Simulation summary

r²SCAN+rVV10 gives the etch step (*O)(*Si)(*SiF)SiF + HF(g) → (*O)(*Si)SiF2 + *SiHF (HF breaking the Si-Si dimer bond; O inserted in one of its back bonds) on Si(100)-(2×1), with one F on each dimer atom (1.18 nm² cell) a Si-F distance at the transition state (a bond that the reaction forms) of 1.96 Å, a Si-H distance at the transition state (a bond that the reaction forms) of 2.03 Å, a fluorine–hydrogen separation in the transition state for the bond that breaks of 1.02 Å, a TS bond distance of the Si–Si bond cleaved in the reaction of 3.01 Å and a lower limit of the transition-state imaginary vibrational frequency of 390 cm^-1. r²SCAN+rVV10 gives the etch step (*O)3SiF + HF(g) + iPrOH(g) → (*O)2SiF2 + *OH + CH3(CH(CH3)(OH))(g) (HF breaking the Si-O back bond, with iPrOH as the proton's relay) on α-cristobalite SiO2(101) with 4.9 single silanols per nm² (1.63 nm² cell) a Si-F distance at the transition state (a bond that the reaction forms) of 1.73 Å, a O-H distance at the transition state (a bond that the reaction forms, shorter of two) of 0.99 Å, a O-H distance at the transition state (a bond that the reaction forms, longer of two) of 1.65 Å, a fluorine–hydrogen separation in the transition state for the bond that breaks of 1.66 Å, an oxygen–hydrogen separation in the transition state for the bond that breaks of 1.03 Å and a silicon–oxygen separation in the transition state for the bond that breaks of 1.79 Å.